Computed values

In<sub>2</sub>EuGe<sub>2</sub> (P4mm) | PBE | net magnetic moment: 1.38 μB per atom